Computed values

- amorphous phase of In-Ga-Zn-O with 2:1:2 cation stoichiometry, O atom (bonded to 1 In and 3 Zn; 2.68 Å from the defect) at an O vacancy holding one H (charge +1; as H on metal; the missing O was bonded to 1 In and 3 Zn; nearest metals Zn at 1.9 Å, Zn at 2.3 Å, Zn at 2.5 Å, In at 2.8 Å and Zn at 3.8 Å): HSE06 on r2SCAN geometries (remark: such values missed their lab check; a learned potential made the glass) C_Q(¹⁷O) 3.03 MHz
- a-Ga-Zn-O (cation ratio Ga:Zn = 1:1), O atom (bonded to 2 Ga and 1 Zn; 3.67 Å from the defect) at an O vacancy (charge +2; the missing O was bonded to 2 Ga and 1 Zn; nearest metals Zn at 2.0 Å, Ga at 2.2 Å, Ga at 2.9 Å, Zn at 3.3 Å and Ga at 3.5 Å): HSE06 on r2SCAN geometries (remark: such values missed their lab check; a learned potential made the glass) C_Q(¹⁷O) -5.07 MHz
- a-In-Zn-O (cation ratio In:Zn = 1:2), O atom (bonded to 2 In and 2 Zn; 2.48 Å from the defect) at an O vacancy holding one H (charge -1; as H on metal; the missing O was bonded to 1 In and 3 Zn; nearest metals Zn at 1.9 Å, Zn at 2.1 Å, In at 2.3 Å, Zn at 2.4 Å and Zn at 2.8 Å): HSE06 on r2SCAN geometries (remark: such values missed their lab check; a learned potential made the glass; it may ionize in a larger cell; metals trap two of the electrons, and in HSE06 such forms are almost never as stable as charge +1; the sign means little, as η is near 1) C_Q(¹⁷O) 2.00 MHz
- amorphous In-Ga-Zn oxide (In:Ga:Zn = 1:3:2), O atom (bonded to 2 In and 2 Ga; 2.14 Å from the defect) at an O vacancy (charge +2; the missing O was bonded to 1 In, 1 Ga and 2 Zn; nearest metals Ga at 1.9 Å, Zn at 2.3 Å, Zn at 2.3 Å, In at 2.8 Å and Zn at 3.4 Å): LAK on r2SCAN geometries (remark: such values missed their lab check; a learned potential made the glass) C_Q(¹⁷O) -2.38 MHz
- glassy InGaZnO4, O atom (bonded to 1 In and 3 Zn; 3.23 Å from the defect) at an O vacancy with one H 2.3 Å away (charge -1; as H on metal; the missing O was bonded to 1 In and 2 Ga; the metals nearest to the vacant site are Ga at 1.5 Å, Zn at 1.6 Å, Zn at 2.3 Å, Ga at 2.5 Å and Ga at 3.0 Å): r2SCAN (remark: such values missed their lab check; a learned potential made the glass; metals trap two of the electrons, and in HSE06 such forms are almost never as stable as charge +1) C_Q(¹⁷O) -1.75 MHz, EFG tensor asymmetry 0.65
- amorphous phase of In-Ga-Zn-O with 1:3:6 cation stoichiometry, O atom (bonded to 2 Ga and 1 Zn; 3.04 Å from the defect) at an O vacancy (charge 0; the missing O was bonded to 1 Ga and 3 Zn; nearest metals Ga at 1.6 Å, Zn at 1.6 Å, Zn at 2.1 Å, Zn at 2.4 Å and Ga at 3.4 Å): r2SCAN (remark: such values missed their lab check; a learned potential made the glass) C_Q(¹⁷O) 5.23 MHz, EFG tensor asymmetry 0.57
- a-Ga-Zn-O (cation ratio Ga:Zn = 1:2), O atom (bonded to 1 Ga and 3 Zn; 2.76 Å from the defect) at an O vacancy with one H 3.9 Å away (charge -1; as H on metal; the missing O was bonded to 1 Ga and 3 Zn; the metals nearest to the vacant site are Zn at 1.5 Å, Zn at 1.6 Å, Zn at 1.8 Å, Zn at 2.0 Å and Zn at 3.3 Å): HSE06 on r2SCAN geometries (remark: such values missed their lab check; a learned potential made the glass; metals trap two of the electrons, and in HSE06 such forms are almost never as stable as charge +1) C_Q(¹⁷O) -2.07 MHz
- amorphous In-Zn oxide (In:Zn = 5:1), O atom (bonded to 3 In and 1 Zn; 2.58 Å from the defect) at an O vacancy holding one H (charge +1; as H on metal; the missing O was bonded to 3 In and 1 Zn; nearest metals In at 1.8 Å, In at 2.0 Å, Zn at 2.2 Å, In at 2.4 Å and In at 3.4 Å): LAK on r2SCAN geometries (remark: such values missed their lab check; a learned potential made the glass; includes a lasting rearrangement of the glass) C_Q(¹⁷O) 2.85 MHz
- a-In-Ga-O (cation ratio In:Ga = 1:5), O atom (bonded to 3 Ga; 3.01 Å from the defect) at an O vacancy (charge 0; the missing O was bonded to 3 Ga; nearest metals Ga at 1.7 Å, Ga at 2.2 Å, Ga at 2.2 Å, Ga at 3.4 Å and Ga at 3.5 Å): r2SCAN (remark: such values missed their lab check; a learned potential made the glass; includes a lasting rearrangement of the glass) C_Q(¹⁷O) 4.65 MHz, EFG tensor asymmetry 0.40
- amorphous phase of In-Ga-Zn-O with 4:1:1 cation stoichiometry, O atom (bonded to 3 In and 1 Zn; 3.36 Å from the defect) at interstitial H (charge +1; as a hydroxyl; nearest metals Zn at 2.5 Å, In at 2.6 Å, In at 2.6 Å, In at 3.3 Å and Zn at 3.4 Å): HSE06 on r2SCAN geometries (remark: such values missed their lab check; a learned potential made the glass) C_Q(¹⁷O) -2.89 MHz
- a-In-Ga-O (cation ratio In:Ga = 2:1), O atom (bonded to 2 In and 1 Ga; 2.86 Å from the defect) at interstitial H (charge +1; as a hydroxyl; nearest metals Ga at 2.4 Å, In at 2.6 Å, Ga at 2.8 Å, Ga at 2.9 Å and In at 3.0 Å): r2SCAN (remark: such values missed their lab check; a learned potential made the glass) C_Q(¹⁷O) 4.92 MHz, EFG tensor asymmetry 0.56
- a-In-Ga-O (cation ratio In:Ga = 1:2), O atom (bonded to 1 In and 2 Ga; 3.08 Å from the defect) at interstitial H (charge -1; as H on metal; nearest metals Ga at 1.5 Å, Ga at 2.5 Å, Ga at 3.0 Å, Ga at 3.1 Å and Ga at 3.3 Å): r2SCAN (remark: such values missed their lab check; a learned potential made the glass; usually not the lowest form at this charge) C_Q(¹⁷O) 5.59 MHz, EFG tensor asymmetry 0.15
- a-Ga-Zn-O (cation ratio Ga:Zn = 1:5), O atom (bonded to 1 Ga and 2 Zn; 3.24 Å from the defect) at an O vacancy holding one H (charge -1; as H on metal; the missing O was bonded to 4 Zn; nearest metals Zn at 1.6 Å, Zn at 1.7 Å, Zn at 1.7 Å, Zn at 2.2 Å and Zn at 3.5 Å): r2SCAN (remark: such values missed their lab check; a learned potential made the glass; metals trap two of the electrons, and in HSE06 such forms are almost never as stable as charge +1) C_Q(¹⁷O) 4.75 MHz, EFG tensor asymmetry 0.66
- a-In-Zn-O (cation ratio In:Zn = 1:3), O atom (bonded to 2 In and 2 Zn; 2.75 Å from the defect) at an O vacancy holding one H (charge -1; as H on metal; the missing O was bonded to 3 In and 1 Zn; nearest metals In at 1.6 Å, In at 2.0 Å, Zn at 2.3 Å, In at 2.7 Å and In at 3.6 Å): r2SCAN (remark: such values missed their lab check; a learned potential made the glass; it may ionize in a larger cell; metals trap two of the electrons, and in HSE06 such forms are almost never as stable as charge +1) C_Q(¹⁷O) -2.09 MHz, EFG tensor asymmetry 0.79
- amorphous phase of In-Ga-Zn-O with 3:1:1 cation stoichiometry, O atom (bonded to 3 In and 1 Ga; 3.73 Å from the defect) at an O vacancy with one H 4.0 Å away (charge -1; as H on metal; the missing O was bonded to 2 In and 2 Zn; the metals nearest to the vacant site are Ga at 1.6 Å, In at 1.6 Å, Zn at 2.1 Å, Ga at 3.2 Å and Zn at 3.4 Å): r2SCAN (remark: such values missed their lab check; a learned potential made the glass; it may ionize in a larger cell; metals trap two of the electrons, and in HSE06 such forms are almost never as stable as charge +1) C_Q(¹⁷O) 3.40 MHz, EFG tensor asymmetry 0.15
- amorphous phase of In-Ga-Zn-O with 2:1:3 cation stoichiometry, O atom (bonded to 2 Ga and 1 Zn; 2.65 Å from the defect) at interstitial H (charge +1; as a hydroxyl; nearest metals Ga at 2.4 Å, In at 2.5 Å, Zn at 2.6 Å, Zn at 2.7 Å and In at 3.2 Å): HSE06 on r2SCAN geometries (remark: such values missed their lab check; a learned potential made the glass; includes a lasting rearrangement of the glass) C_Q(¹⁷O) 4.09 MHz
- a-In-Ga-O (cation ratio In:Ga = 1:1), O atom (bonded to 2 In and 1 Ga; 2.42 Å from the defect) at interstitial H (charge -1; as a hydroxyl; nearest metals Ga at 2.3 Å, Ga at 2.6 Å, In at 2.6 Å, In at 2.9 Å and Ga at 3.1 Å): LAK on r2SCAN geometries (remark: such values missed their lab check; a learned potential made the glass; metals trap two of the electrons, and in HSE06 such forms are almost never as stable as charge +1; includes a lasting rearrangement of the glass) C_Q(¹⁷O) 4.73 MHz
- amorphous phase of In-Ga-Zn-O with 3:1:2 cation stoichiometry, O atom (bonded to 3 In and 1 Zn; 3.70 Å from the defect) at interstitial H (charge -1; as a hydroxyl; nearest metals Ga at 2.6 Å, In at 2.7 Å, In at 2.7 Å, Zn at 2.8 Å and Zn at 2.8 Å): HSE06 on r2SCAN geometries (remark: such values missed their lab check; a learned potential made the glass; metals trap two of the electrons, and in HSE06 such forms are almost never as stable as charge +1; includes a lasting rearrangement of the glass) C_Q(¹⁷O) 2.97 MHz
- amorphous In-Zn oxide (In:Zn = 2:1), O atom (bonded to 4 In at 2.11 to 2.24 Å) (the lower in coupling of 2 such), defect-free, quenched sample 7: r2SCAN with semicore states (remark: such values missed their lab check; a learned potential made the glass) C_Q(¹⁷O) 1.51 MHz
- amorphous phase of In-Ga-Zn-O with 2:3:1 cation stoichiometry, O atom (bonded to 3 In and 1 Zn at 2.06 to 2.30 Å), pristine, quenched model 8: r2SCAN with semicore states (remark: such values missed their lab check; a learned potential made the glass) C_Q(¹⁷O) -2.43 MHz
- a-Ga-Zn-O (cation ratio Ga:Zn = 5:1), O atom (bonded to 3 Ga at 1.83 to 1.89 Å) (the higher in coupling of 2 such), pristine, quenched model 6: r2SCAN with semicore states (remark: such values missed their lab check; a learned potential made the glass) C_Q(¹⁷O) 6.15 MHz
- glassy In2O3, O atom (bonded to 3 In at 2.05 to 2.15 Å) (the lower in coupling of 2 such), pristine, quenched model 7: LAK on r2SCAN geometries (remark: such values missed their lab check; a learned potential made the glass) C_Q(¹⁷O) 4.47 MHz
- amorphous Ga-Zn oxide (Ga:Zn = 2:1), O atom (bonded to 1 Ga and 2 Zn; 3.19 Å from the defect) at an O vacancy (charge 0; the missing O was bonded to 3 Ga; nearest metals Ga at 1.3 Å, Ga at 1.8 Å, Ga at 2.9 Å, Zn at 3.4 Å and Ga at 3.5 Å): HSE06 on r2SCAN geometries (remark: such values missed their lab check; a learned potential made the glass; includes a lasting rearrangement of the glass) C_Q(¹⁷O) 4.12 MHz
- amorphous phase of In-Ga-Zn-O with 5:1:6 cation stoichiometry, O atom (bonded to 2 In and 2 Zn; 3.21 Å from the defect) at interstitial H (charge -1; as H on metal; nearest metals Zn at 1.7 Å, Zn at 1.9 Å, In at 2.3 Å, Zn at 2.5 Å and Zn at 3.1 Å): HSE06 on r2SCAN geometries (remark: such values missed their lab check; a learned potential made the glass; usually not the lowest form at this charge; includes a lasting rearrangement of the glass) C_Q(¹⁷O) -1.28 MHz
- amorphous In-Ga oxide (In:Ga = 3:1), O atom (bonded to 3 In and 1 Ga at 1.91 to 2.52 Å), defect-free, quenched sample 8: r2SCAN with semicore states (remark: such values missed their lab check; a learned potential made the glass) C_Q(¹⁷O) -1.93 MHz
- glassy Ga2O3, O atom (bonded to 3 Ga at 1.84 to 2.13 Å), pristine, quenched model 5: r2SCAN with semicore states (remark: such values missed their lab check; a learned potential made the glass) C_Q(¹⁷O) 6.45 MHz
- amorphous In-Ga-Zn oxide (In:Ga:Zn = 3:2:1), O atom (bonded to 1 In and 2 Ga; 3.16 Å from the defect) at an O vacancy (charge +2; the missing O was bonded to 1 In and 2 Ga; nearest metals In at 2.2 Å, Ga at 2.4 Å, Ga at 3.2 Å, In at 3.7 Å and Ga at 3.8 Å): r2SCAN (remark: such values missed their lab check; a learned potential made the glass) C_Q(¹⁷O) 3.79 MHz, EFG tensor asymmetry 0.45
- amorphous phase of In-Ga-Zn-O with 4:2:3 cation stoichiometry, O atom (bonded to 2 In and 2 Zn; 3.18 Å from the defect) at an O vacancy holding one H (charge -1; as H on metal; the missing O was bonded to 1 In, 1 Ga and 2 Zn; nearest metals Ga at 1.7 Å, Zn at 1.9 Å, Zn at 1.9 Å, In at 2.6 Å and Ga at 3.2 Å): HSE06 on r2SCAN geometries (remark: such values missed their lab check; a learned potential made the glass; metals trap two of the electrons, and in HSE06 such forms are almost never as stable as charge +1) C_Q(¹⁷O) 2.62 MHz